Computed values

ordered In₀.₃₇₅Ga₀.₅Al₀.₁₂₅Te (#156) was studied in PBE+D3(BJ), where its formation energy equals -0.28 eV atom⁻¹.

Within DFT (PBE), a sheet of HfTaSe₂Te₂ (remark: doubtful: it includes the strain energy of another functional's geometry) is found to have a formation energy of -0.78 eV atom⁻¹.

Within DFT (PBE), the bismuth lead tin oxide Bi₂PbSnO₆ (#148) is found to have a formation energy of -1.27 eV atom⁻¹.

SnSiC2 (P3m1) was studied in DFT (PBE), where its formation energy equals 0.42 eV atom⁻¹.

the cadmium lead oxide CdPbO₃ (#221) was studied in MACE-MPA-0 (machine-learned potential), where its formation energy equals -0.60 eV atom⁻¹.

ordered Nb₀.₅Ta₀.₅C (#166) was studied in MACE-MPA-0 (machine-learned potential), where its formation energy equals -0.59 eV atom⁻¹.

NbTi₅C₂N₂ (#5) was studied in vdW-DF2, where its formation energy equals -1.11 eV atom⁻¹.

Within DFT (LDA), Ca2TiMoO6 (Fm-3m) (remark: doubtful: it includes the strain energy of another functional's geometry) is found to have a formation energy of -3.08 eV atom⁻¹.

Within rSCAN, the platinum nickel aluminum arsenide PtNiAlAs (#31) (remark: doubtful: it includes the strain energy of another functional's geometry) is found to have a formation energy of -0.50 eV atom⁻¹.

Within DFT (PBE), the iron gallium carbide Fe₃Ga₂C (#213) is found to have a formation energy of 0.04 eV atom⁻¹.

Within SevenNet-0 (machine-learned potential), the lead strontium hafnium oxide PbSrHf₂O₆ (#225) is found to have a formation energy of -2.99 eV atom⁻¹.

ZrGeSi₄N₈ (#6) was studied in SevenNet-l3i5+D3(BJ) (machine-learned potential), where its formation energy equals -0.99 eV atom⁻¹.